Simulation summary

Al4Co4Pd6SbSc5 (I-4), double counting: fixed, bands: r2scan, kelvin: 600
functional: r2SCAN+DMFT at 600 K with a fixed double counting, paramagnetic
paramagnet's gap by DMFT: 0.0 eV
paramagnet's largest lasting local moment along one axis by DMFT: 0.55 μB
largest instantaneous local moment along one axis by DMFT: 1.45 μB

Ba2BeP2 (Ibam)
functional: diffusion Monte Carlo on cohesion (with LDA's fixed nodes, against r2SCAN)
correction by diffusion Monte Carlo to the cohesive energy: -0.20 eV per atom

tetragonal diarsenic pentoxide
functional: r2SCAN
magnetic moment: 0.00 μB per atom

In2Ge3Sb2 (R-3m)
functional: r2SCAN+rVV10
density: 6.07 g/cm³
energy above competing phases: 205 meV/atom
cohesive energy: 3.20 eV/atom
states at Fermi level: 0.28 per eV per atom

As4Bi3Sc (Pc)
functional: r2SCAN+rVV10
formation energy: -0.39 eV per atom

MgSi(BO3)2 (R-3)
functional: r2SCAN
bulk modulus: 179 GPa

AgHg2Te4Tl(001) (I-42m)
functional: r2SCAN+rVV10
ionization energy: 5.21 eV

C2TaV2 (Fddd)
functional: r2SCAN
magnetic moment: 0.00 μB per atom

C2W3 (Pm)
functional: r2SCAN
magnetic moment: 0.00 μB per atom

Fe3N4Zn (P-43m)
functional: r2SCAN
formation energy: -0.05 eV per atom

ordered Zr2Mn3In0.5Ga0.5 (P-3m1)
functional: r2SCAN
formation energy: -0.26 eV per atom

P4Sr3W (P21/c)
functional: r2SCAN+rVV10
density: 4.37 g/cm³
energy above competing phases: 47 meV/atom
cohesive energy: 4.56 eV/atom